Calculated properties

[PBE0-D3(BJ)/SMD//B3LYP-D4] cleavage of the Si–Ge bond by aqueous NH2O⁻ in the Si(GeH3)2(OH)-GeH3 cluster model of SiGe, 3 further explicit waters, etchant at 1 mol/L, associative path (remark: this method missed its lab check): free energy of the pre-reaction complex with respect to the isolated reactants at 25 °C = -25.4 kJ mol⁻¹, activation free energy ΔG‡ from the isolated reactants to TS1 at 25 °C (H transfer with formation of the Si-O bond) = 20.0 kJ mol⁻¹, relative Gibbs energy of intermediate 1 (adduct, 25 °C, separated reactants = 0) = -3.7 kJ mol⁻¹, second-intermediate free energy referenced to the free reactants (bond broken, entering group bonded to the centre, 25 °C) = -7.2 kJ mol⁻¹, Gibbs free energy change at 25 °C from the isolated reactants to the third transition state (transfer of hydrogen) = 1.8 kJ mol⁻¹, ΔG(separated reactants → product complex) at 25 °C = -67.5 kJ mol⁻¹